[LAK on r2SCAN geometries] amorphous InGaZnO_x (In/Ga/Zn molar ratio 1/1/2), Zn atom (bonded to 3 O and 1 H; to 4 O without the defect; 1.87 Å from the defect) at an O vacancy holding one H (charge +1; as H on metal; the missing O was bonded to 1 Ga and 2 Zn; nearest metals Ga at 1.9 Å, Zn at 1.9 Å, Zn at 2.5 Å, Ga at 3.3 Å and Zn at 3.4 Å) (remark: such values missed their lab check; a learned potential made the glass; the sign means little, as η is near 1): ⁶⁷Zn quadrupolar coupling constant C_Q = 27.6 MHz
[r2SCAN meta-GGA] 4H-silicon carbide, S–Sc complex (S_C–Sc_Si), 4H stacking, q = +1, on lattice sites C (4 × Si, d = 1.89 Å) and Si (4 × C, d = 1.88–1.89 Å): mean QTAIM charge q(C) of 3 atoms 2.4 Å from the centre of the defect = -2.61 e, mean QTAIM charge q(Si) of 3 atoms 2.9 Å from the centre of the defect = 2.71 e, mean QTAIM charge q(C) of 4 atoms 3.4 Å from the centre of the defect = -2.73 e, QTAIM charge of a single C atom 3.6 Å away from the defect centre = -2.65 e, mean QTAIM charge q(Si) of 3 atoms 3.7 Å from the centre of the defect = 2.71 e, QTAIM charge of a single Si atom 4.5 Å away from the defect centre = 2.73 e
[RPBE on rescaled r2SCAN geometries] intermetallic OsAl (Pm-3m), He bound to the Os vacancy, He coordinated by 8 Al and 6 Os (remark: not checked against measurements): binding energy of interstitial helium to the vacancy excluding ZPE (positive for attraction) = 3.38 eV, energy released when the vacancy captures an interstitial He atom (positive if exothermic, with r²SCAN zero-point correction) = 3.39 eV
[DD-r2SCAN] monoclinic HfO2 (P21/c), Sn on Hf's site next to interstitial N, in its lowest form at each charge (remark: the supercell may bias an open shell's anisotropy; not checked against measurements): minimum principal component of the elastic dipole tensor for q = 0 (positive = expansive) = -4.4 eV, median of the three elastic dipole tensor eigenvalues for the defect with charge 0 (positive when the crystal tends to expand) = 9.1 eV, largest principal value of the elastic dipole tensor in charge state 0 (positive for lattice expansion) = 13.9 eV